Calculated properties

AgGdBaSe2S [Cmcm] | r²SCAN+rVV10 shifted to the HSE06 gap | refractive index at long wavelengths 2.54 | electronic permittivity 6.47 | refractive index at 589 nm 2.73 | birefringence at long wavelengths 0.056 | birefringence at 589 nm 0.075 | onset of direct absorption at 1 per μm 2.70 eV
LiCaOCl [P63mc] | r²SCAN shifted to the HSE06 gap | refractive index at long wavelengths 1.70 | electronic permittivity 2.90 | refractive index at 589 nm 1.73 | birefringence at long wavelengths 0.052 | birefringence at 589 nm 0.055 | Abbe number 44
Bi2GeO5 [Pnma] | r²SCAN shifted to the HSE06 gap+SOC | refractive index at long wavelengths 2.21 | electronic permittivity 4.88 | refractive index at 589 nm 2.30 | birefringence at long wavelengths 0.119 | birefringence at 589 nm 0.143 | Abbe number 19
monoclinic MoY2O6 | r²SCAN shifted to the HSE06 gap | refractive index at long wavelengths 2.12 | electronic permittivity 4.51 | refractive index at 589 nm 2.18 | birefringence at long wavelengths 0.097 | birefringence at 589 nm 0.111 | Abbe number 25